## α-Al2O3 (R-3c), Ta on Al's site, net spin 1 μB at charge -3 and 0 μB at charge -4, in a metastable form at charge -3
r²SCAN results
remark: one charge is never the lowest (negative U); an unsure charge correction; such values missed their lab check
relaxation energy (charge -3, from the geometry of charge -4): 1.16 eV
Huang Rhys factor (charge -3, from the geometry of charge -4): 23
effective phonon energy (charge -3, along the -3/-4 configuration coordinate): 39 meV
relaxation energy (charge -4, from the geometry of charge -3): 1.17 eV
Huang Rhys factor (charge -4, from the geometry of charge -3): 24
effective phonon energy (charge -4, along the -3/-4 configuration coordinate): 39 meV